Q: What does r²SCAN give for Ca$_3$PClI$_2$ [No. 123]?
A: The reciprocal of the direction-averaged inverse hole effective mass is 0.389 m_e, the modulus of rigidity (Hill average) is 23.82 GPa, the VRH Young's modulus is 58.72 GPa, the elastic tensor component C$_{11}$ is 88.64 GPa, the elastic tensor component C$_{12}$ is 15.69 GPa and the elastic tensor component C$_{13}$ is 10.54 GPa.

Q: What does LDA give for a sheet of SnKFBr$_2$ [No. 11] (2 layers)?
A: The reciprocal of the direction-averaged inverse hole effective mass is 0.913 m_e.

Q: What does r²SCAN give for ordered Cd$_{0.75}$Zn$_{0.25}$S [No. 8]?
A: The reciprocal of the direction-averaged inverse hole effective mass is 0.391 m_e.

Task: estimate the GGA-PBEsol result for Al$_2$GaB$_2$P$_5$ [No. 44].
Answer: reciprocal of the direction-averaged inverse hole effective mass 0.282 m_e

Task: estimate the MVS result for ordered In$_{0.75}$Ga$_{0.25}$Te$_{0.5}$Se$_{0.5}$ [No. 6].
Answer: reciprocal of the direction-averaged inverse hole effective mass 0.412 m_e

Task: estimate the r²SCAN result for MnPdO4 [C2/m] (remark: not the ground state; doubtful).
Answer: reciprocal of the direction-averaged inverse hole effective mass 2.693 m_e

Task: estimate the GGA-PBEsol result for ordered Ca$_3$Si$_{0.5}$Ge$_{0.5}$N$_3$ [No. 146].
Answer: reciprocal of the direction-averaged inverse hole effective mass 1.201 m_e, modulus of rigidity (Hill average) 56.07 GPa, VRH Young's modulus 137.8 GPa, maximum zone-centre vibrational frequency of the computational cell 740.9 cm-1, mixing energy relative to Ca$_3$GeN$_3$ and Ca$_3$SiN$_3$ in the R$\bar{3}$ structure -5.844 meV atom⁻¹ and VRH Poisson's ratio 0.229

Q: What does SOGGA give for BiScSrBaO$_6$ [No. 146]?
A: The reciprocal of the direction-averaged inverse hole effective mass is 2.961 m_e.